NaRhGeO4 (Pmmn, orthorhombic)
functional: r2SCAN
formation energy from the elements: -1.6 eV atom⁻¹

Rh3Tl (Pm-3m, cubic)
functional: r2SCAN
formation energy from the elements: 0.2 eV atom⁻¹

Li5Pd6In5 (P-1, triclinic)
functional: r²SCAN+rVV10
formation energy from the elements: -0.5 eV atom⁻¹

LiSrBi (Pnma, orthorhombic)
functional: r²SCAN+D3
formation energy from the elements: -1.0 eV atom⁻¹

LuTi4C5 (R-3m)
functional: r2SCAN
formation energy from the elements: -0.8 eV atom⁻¹

Zr2Cu3Be (P6_3/mmc, hexagonal)
functional: r2SCAN
formation energy from the elements: -0.1 eV atom⁻¹

Y2Ni2Pb (Cmmm)
functional: r2SCAN
formation energy from the elements: -0.5 eV atom⁻¹

LiHCl2 (Cm, monoclinic)
functional: optB86b-vdW
formation energy from the elements: -1.3 eV atom⁻¹

Ba2BiPaO6 (R-3, rhombohedral)
functional: r2SCAN
formation energy from the elements: -3.0 eV atom⁻¹

Co(OH)2 (C2/m)
functional: r²SCAN+U
formation energy from the elements: -1.2 eV atom⁻¹
measured: Co(OH)2 (phase not stated): formation enthalpy -539.7 kJ/mol (precipitated)

Pb(SeO3)2 (P-3, trigonal)
functional: r²SCAN+rVV10
formation energy from the elements: -0.8 eV atom⁻¹

ZrTi2N3I3 (Pmm2), no spin
functional: r²SCAN+rVV10
formation energy from the elements: -1.5 eV atom⁻¹

Ag3BiS2Br2 (R-3m, rhombohedral)
functional: r²SCAN+rVV10
formation energy from the elements: -0.4 eV atom⁻¹

Hg2TeSe (R3m, rhombohedral)
functional: r²SCAN+rVV10
formation energy from the elements: -0.2 eV atom⁻¹

LiNbNi2Sb2 (I-42d, tetragonal)
functional: r2SCAN
formation energy from the elements: -0.5 eV atom⁻¹

SrCr3O4 (Pm-3n)
functional: r²SCAN+U
formation energy from the elements: -2.2 eV atom⁻¹

Rh2B3 (C2/m), no spin
functional: r2SCAN
formation energy from the elements: -0.2 eV atom⁻¹

ThCo3Cu2 (R3m, rhombohedral)
functional: r2SCAN
formation energy from the elements: 0.0 eV atom⁻¹

Hg3(AsO4)I (P2_1, monoclinic)
functional: HSE06+D3
formation energy from the elements: -0.7 eV atom⁻¹

BaLaScO4 (Cmcm)
functional: r2SCAN
formation energy from the elements: -3.6 eV atom⁻¹

Fe2InSe2 (C2/m, monoclinic)
functional: r2SCAN
formation energy from the elements: -0.3 eV atom⁻¹

Rb2OsO4 (Amm2, orthorhombic)
functional: r2SCAN
formation energy from the elements: -1.6 eV atom⁻¹

NaGaS2 (Pna2_1, orthorhombic)
functional: PBE
formation energy from the elements: -1.0 eV atom⁻¹

Li2PbGeI6 (P-1, triclinic)
functional: r2SCAN
formation energy from the elements: -0.8 eV atom⁻¹